Calculated properties

We ran r2SCAN with HSE06 band edges on Zn on the Ga site in β-gallium oxide (Wyckoff position 4i (0.09, 0, 0.29)) (remark: further charges may be stable) and found that its unpaired-electron count n_unp at a net charge of 0 is 1 and its unpaired-electron count n_unp at a net charge of -1 is 0.00.
When Mo on the vanadium site in ScVO₂(SeO₃)₂ (No. 14) is calculated with r2SCAN with HSE06 band edges, the unpaired-electron count n_unp at a net charge of +1 is 0.00, the unpaired-electron count n_unp at a net charge of 0 is 1 and the unpaired-electron count n_unp at a net charge of -1 is 0.00.
We ran r2SCAN with HSE06 band edges on Al on the Si site in calcium thiosilicate (No. 62) and found that its unpaired-electron count n_unp at a net charge of +1 is 0.00, its unpaired-electron count n_unp at a net charge of 0 is 1 and its unpaired-electron count n_unp at a net charge of -1 is 0.00.
When Fe on Sn's site in AgCuCdSnSe4 (I-4) is calculated with r2SCAN+rVV10 with HSE06 band edges (remark: further charges may be stable), the unpaired-electron count n_unp at a net charge of 0 is 4 and the unpaired-electron count n_unp at a net charge of -1 is 5.
We ran r2SCAN with HSE06 band edges on Mg on the La site in La₃CuGeS₇ (No. 173) (remark: further charges may be stable) and found that its unpaired-electron count n_unp at a net charge of 0 is 1 and its unpaired-electron count n_unp at a net charge of -1 is 0.00.
We ran r2SCAN with HSE06 band edges on Al on Ti's site in Ti3Sn7O20 (Cmmm) (site 2a at 0 0 0) (remark: further charges may be stable) and found that its unpaired-electron count n_unp at a net charge of 0 is 1 and its unpaired-electron count n_unp at a net charge of -1 is 0.00.
We ran r2SCAN+rVV10 with HSE06 band edges on vanadium on the Zr site in zirconium disulfide (No. 186) and found that its unpaired-electron count n_unp at a net charge of +1 is 0.00, its unpaired-electron count n_unp at a net charge of 0 is 1 and its unpaired-electron count n_unp at a net charge of -1 is 2.
We ran r2SCAN+rVV10 with HSE06 band edges on antisite S on the In sublattice in InGaS₃ (No. 36) and found that its unpaired-electron count n_unp at a net charge of +1 is 0.00, its unpaired-electron count n_unp at a net charge of 0 is 1 and its unpaired-electron count n_unp at a net charge of -1 is 0.00.